Calculated properties

MoNi₂Al (P4/mmm, tetragonal), (110) face, t_film = 5.7 Å; MS-B86bl (remark: doubtful: it includes the strain energy of another functional's geometry); surface energy σ: 2.31 J/m²
Ca₃Ag₃As₂Sb (P6̄2m, hexagonal), (101̄0) face, t_film = 12.5 Å; GGA-PBEsol; surface energy σ: 0.99 J/m²
Ti2TaRu3 (Cmmm), (010) surface, 13.0 Å film; GAM (remark: doubtful: it includes the strain energy of another functional's geometry); surface energy σ: 2.76 J/m²
Ba3Sr (P-6m2), (11-20) surface, 8.6 Å film; HSEsol (remark: doubtful: it includes the strain energy of another functional's geometry); surface energy σ: 0.35 J/m²
LuPtAl (Pnma, orthorhombic), (001) face, t_film = 11.5 Å; HSE06 (remark: doubtful: it includes the strain energy of another functional's geometry); surface energy σ: 1.69 J/m²
Ni₅Ga₆ (Immm, orthorhombic), (001) face, t_film = 5.9 Å; r²SCAN; surface energy σ: 1.28 J/m²
ScHfIrCo (F4̄3m, cubic), (110) face, t_film = 6.7 Å; BEEF-vdW (remark: doubtful: it includes the strain energy of another functional's geometry); surface energy σ: 1.87 J/m²
SrScCuTe₃ (Cmcm, orthorhombic), (110) face, t_film = 8.0 Å; SevenNet-l3i5 (machine-learned potential); surface energy σ: 0.35 J/m²